Computed values

[PET-MAD-S 1.6 (machine-learned potential)] TlCsI2 [P-3m1]: formation energy per atom = -1.37 eV/atom
[HSEsol] PtSnS2Se2, nanosheet, isotropic in-plane strain of +1.2% (remark: doubtful): CBM depth below vacuum = 4.89 eV
[PBE] AlTi6SiC4 [P-6m2], uniaxial ε_[11-20] = -3%, ε_⊥ = 0: average nearest-neighbour interatomic distance = 2.195 Å, smallest first-neighbour distance of carbon = 2.054 Å, largest C–ligand distance in the first coordination shell = 2.202 Å
[MACE-MPA-0 (machine-learned potential)] Fe4CoPtNi4 [Pm], +4.5% biaxial strain in the (001) plane: atomic volume = 12.7 Å³/atom
[PBE] ordered Mg0.5Zn0.5O [P3m1], external pressure of 15 GPa: lattice constant a = 3.219 Å, unit-cell parameter c = 4.947 Å, theoretical density = 4.552 g cm⁻³, average nearest-neighbour interatomic distance = 1.931 Å, smallest first-neighbour distance of magnesium = 1.920 Å, largest Mg–ligand distance in the first coordination shell = 1.942 Å
[r2SCAN+rVV10] PbBi2La [P4/mmm]: formation energy per atom = -0.62 eV/atom
[PBE] rock-salt GaAs [Fm-3m]: bulk modulus K = 71 GPa; vs experiment: GaAs (phase not stated): bulk modulus = 78.4 GPa (single crystal, 77.4 K, from single-crystal elastic constants)
[r2SCAN] hcp Ru [P63/mmc]: lattice constant a = 2.706 Å, unit-cell parameter c = 4.271 Å, theoretical density = 12.39 g cm⁻³, average nearest-neighbour interatomic distance = 2.646 Å; vs experiment: a = 2.706, c = 4.281 Å (hexagonal), density = 12.3 g/cm³ (hcp, 300 K)
[PBEsol] In3Al3N5P [P3m1], +0.8% biaxial strain in the (0001) plane: atomic volume = 14.1 Å³/atom
[LDA] ordered Ta0.5Nb0.5Ru3 [P4/mmm], biaxially strained by +0.8% in the (001) plane (remark: doubtful): strain-induced change in total energy = 1.773 meV/atom
[HSE06@PBE] CsBr [Fm-3m], using the CsCl cell parameters: calculated minimum vertical band gap = 5.783 eV; vs experiment: unstrained CsBr (Pm-3m): band gap = 7.3 eV
[PBE] Ga3P2As [Cm], Imm2 order: atomic volume = 22.2 Å³/atom
[HSE06] BaLiP [P-62m], biaxially strained by +1.6% in the (0001) plane: calculated minimum vertical band gap = 1.365 eV
[PBEsol] ZrS2 [P42/nmc]: formation energy per atom = -1.40 eV/atom; vs experiment: ZrS2 (α, P-3m1): formation enthalpy = -577.39 kJ/mol (298 K)
[SevenNet-0 (machine-learned potential)] ScVLi2O4 [P2/m]: atomic volume = 10.0 Å³/atom
[r2SCAN] KBiHf2O6 [Pmm2], +1.5% uniaxial strain along [010]: strain-induced change in total energy = 1.962 meV/atom, σ_uniaxial (tensile > 0) = 3.152 GPa